First-principles data

amorphous mixed oxide of indium, gallium and zinc in the atomic proportions 1:1:2, 9 O atoms (those within 4 Å of the defect) at interstitial H (charge -1; as H on metal; nearest metals Zn at 1.6 Å, Ga at 1.7 Å, Ga at 3.5 Å, In at 3.5 Å and In at 3.6 Å) / DFT-r2SCAN (remark: not checked against measurements; a learned potential made the glass; usually not the lowest form at this charge; without the cell's charged background, about 0.2 eV higher per unit of positive charge) / mean O 1s ΔBE (initial state, same atoms, defective minus defect-free) -0.36 eV